{"formula": "Rh2IrGe4", "sg": "C2/m", "case": "193Ir nuclear gamma resonance (NGR) spectrum", "xc": "r²SCAN", "iridium isomer shift referenced to metallic iridium [mm/s]": 0.08}
{"formula": "IrSb3", "sg": "Im-3", "case": "193Ir Mössbauer spectrum", "xc": "r²SCAN", "iridium isomer shift referenced to metallic iridium [mm/s]": -0.48}
{"formula": "Ag2IrF7", "sg": "C2/c", "case": "193Ir nuclear gamma resonance (NGR) spectrum", "xc": "r²SCAN", "iridium isomer shift referenced to metallic iridium [mm/s]": -1.22}
{"formula": "K2IrO4", "sg": "C2/m", "case": "193Ir Mössbauer spectrum", "xc": "r²SCAN", "iridium isomer shift referenced to metallic iridium [mm/s]": 1.02}
{"formula": "Co2Rh5Ir2", "sg": "C2/m", "case": "193Ir nuclear gamma resonance (NGR) spectrum", "xc": "r²SCAN", "iridium isomer shift referenced to metallic iridium [mm/s]": 0.82}
{"formula": "Rh2IrCu", "sg": "P4/mmm", "case": "193Ir nuclear gamma resonance (NGR) spectrum", "xc": "r²SCAN", "iridium isomer shift referenced to metallic iridium [mm/s]": 0.63}
{"formula": "Ir2FeGa", "sg": "Fm-3m", "case": "193Ir nuclear gamma resonance (NGR) spectrum", "xc": "r²SCAN", "iridium isomer shift referenced to metallic iridium [mm/s]": -0.82, "Ir Mössbauer ΔEQ [mm/s]": 0.00}
{"formula": "Y2FeIrSi2", "sg": "P-4m2", "case": "193Ir nuclear gamma resonance (NGR) spectrum", "xc": "r²SCAN", "iridium isomer shift referenced to metallic iridium [mm/s]": 0.69}
{"formula": "FeIrSb6", "sg": "C2/m", "case": "193Ir nuclear gamma resonance (NGR) spectrum", "xc": "r2SCAN+rVV10", "iridium isomer shift referenced to metallic iridium [mm/s]": -0.36}
{"formula": "Ba2PaIrO6", "sg": "Fm-3m", "case": "193Ir nuclear gamma resonance (NGR) spectrum", "xc": "r²SCAN", "iridium isomer shift referenced to metallic iridium [mm/s]": -2.04, "Ir Mössbauer ΔEQ [mm/s]": 0.00}
{"formula": "Y6IrTe2", "sg": "P-62m", "case": "193Ir nuclear gamma resonance (NGR) spectrum", "xc": "r2SCAN+rVV10", "iridium isomer shift referenced to metallic iridium [mm/s]": 2.34}
{"formula": "Cr2FeIr", "sg": "Immm", "case": "193Ir nuclear gamma resonance (NGR) spectrum", "xc": "r²SCAN", "iridium isomer shift referenced to metallic iridium [mm/s]": 1.19}